Simulation summary

1. a shorted capacitor of polar (Pca21) Hf0.5Zr0.5O2 (001) between Ti-ended TiN(111) electrodes, 8 cation planes thick, ordered alloy, rock-salt TiN strained to fit the film, abrupt single-domain model, polarization counted from cubic fluorite, polarized from bottom to top, with one added H atom between cation planes 1 and 2 from the bottom, one per 79 Å², neutral cell, planes counted from the interface that the polarization points away from: r2SCAN+rVV10 (remark: not checked against measurements; the defect may be spread over several sites; the film became distorted at an interface) Bader charge averaged over the cations in cation plane 7 2.54 e, Bader charge averaged over the cations in cation plane 8 1.96 e